{"compound": "Si(OH)3-OSi(OSiH3)3 cluster (model for SiO2) at the second transition state of aqueous Si-O bond cleavage by acid hydrolysis with H3O⁺", "system": "3 further explicit waters, etchant at 1 mol/L, associative path; at this point: Si-O breaks and H transfer", "method": "B3LYP-D4/C-PCM", "Si-O distance (bond to the leaving group) [Å]": 2.119, "magnitude of the imaginary frequency [cm-1]": 313}
{"compound": "second transition state in the aqueous cleavage of the Si-O bond of Si(OH)F2-OH by F⁻", "system": "3 further explicit waters, etchant at 1 mol/L, associative path; at this point: 2 H transfers", "method": "B3LYP-D4/C-PCM", "Si-O distance (bond to the leaving group) [Å]": 1.854, "magnitude of the imaginary frequency [cm-1]": 922}
{"compound": "first transition state in the aqueous cleavage of the Si-O bond of Si(OSi(OH)3)F2-OSi(OH)3 (a cluster model of SiO2) by acid hydrolysis with H3O⁺", "system": "3 further explicit waters, etchant at 1 mol/L, associative path; at this point: Si-O forms", "method": "B3LYP-D4/C-PCM", "Si-O distance (bond to the leaving group) [Å]": 1.615, "magnitude of the imaginary frequency [cm-1]": 169, "Si-O distance (forming bond) [Å]": 2.288, "angle between the forming bond and the bond to the leaving group [degrees]": 83}
{"compound": "aqueous NH3-assisted hydrolysis intermediate for Si-O bond scission in the SiO2 model cluster Si(OH)F2-OSi(OH)3", "system": "3 further explicit waters, etchant at 1 mol/L, associative path; at this point: adduct", "method": "B3LYP-D4/C-PCM", "Si-O distance (bond to the leaving group) [Å]": 1.662}
{"compound": "the second transition state in the aqueous cleavage of the Si-O bond of Si(OH)2-O in the ring Si(OH)2O(SiH2O)4 (a cluster model of SiO2) by two HF", "system": "3 further explicit waters, etchant at 1 mol/L, its parts already together, associative path; at this point: H transfer", "method": "B3LYP-D4/C-PCM", "Si-O distance (bond to the leaving group) [Å]": 1.857, "magnitude of the imaginary frequency [cm-1]": 347}
{"compound": "third transition state in the aqueous cleavage of the Si-O bond of SiF3-OAl(OH)3⁻ (a cluster model of a silicate of Al) by HF", "system": "3 further explicit waters, etchant at 1 mol/L, associative path; at this point: Si-O forms", "method": "B3LYP-D4/C-PCM", "Si-O distance (bond to the leaving group) [Å]": 1.721, "magnitude of the imaginary frequency [cm-1]": 83, "Si-O distance (forming bond) [Å]": 3.011, "angle between the forming bond and the bond to the leaving group [degrees]": 72}
{"compound": "TS2 for Si–O bond cleavage in Si(OH)3-OSi(OH)2F (SiO2 cluster model) by aqueous HF2⁻", "system": "3 further explicit waters, etchant at 1 mol/L, associative path; at this point: Si-O breaks and H transfer", "method": "B3LYP-D4/C-PCM", "Si-O distance (bond to the leaving group) [Å]": 1.954, "magnitude of the imaginary frequency [cm-1]": 156}
{"compound": "second transition state in the aqueous cleavage of the Si-O bond of SiF-O at a bridgehead of the cage Si(OSiH2O)3SiH (a cluster model of SiO2) by HF2⁻", "system": "3 further explicit waters, etchant at 1 mol/L, associative path; at this point: Si-O breaks and H transfer", "method": "B3LYP-D4/C-PCM", "Si-O distance (bond to the leaving group) [Å]": 2.224, "magnitude of the imaginary frequency [cm-1]": 141}